Simulation summary

At the r²SCAN+D4 level, Se2O (C2) (remark: doubtful: it relaxed to a cell whose proportions differ from the given one's by over 8%) shows an E$_{form}$ of -0.2 eV per atom. At the DFT-PBEsol level, Ca$_{2}$ScAg$_{3}$ (No. 123) shows an E$_{form}$ of -0.3 eV per atom. According to DFT-PBEsol, BaAuCuGe$_{2}$ (No. 119) has an E$_{form}$ of -0.4 eV per atom. At the DFT-HSE06 level, AlB2P2As (Imm2) shows an E$_{form}$ of -0.2 eV per atom. At the DFT-HSE06 level, Ba$_{2}$ZrTiO$_{6}$ (No. 225) (remark: doubtful: it includes the strain energy of another functional's geometry) shows an E$_{form}$ of -3.4 eV per atom. According to rSCAN, TaNbRu3Co3 (P4mm) has an E$_{form}$ of -0.1 eV per atom. According to DFT-r2SCAN, KMg$_{2}$Cd$_{2}$P$_{3}$ (No. 166) has an E$_{form}$ of -0.6 eV per atom. According to DFT-r2SCAN, NaGaGeO$_{4}$ (No. 82) has an E$_{form}$ of -2.0 eV per atom. According to WC, Y$_{2}$InAlN$_{4}$ (No. 156) has an E$_{form}$ of -1.3 eV per atom. At the PET-OMat-S+D3(BJ) (machine-learned potential) level, In2Ga2SSe3 (Pm) shows an E$_{form}$ of -0.5 eV per atom. At the r²SCAN+SOC level, TiTaAlC (No. 186) shows an E$_{form}$ of -0.8 eV per atom. At the SevenNet-0 (machine-learned potential) level, SrLuAgSe$_{3}$ (No. 63) shows an E$_{form}$ of -1.5 eV per atom.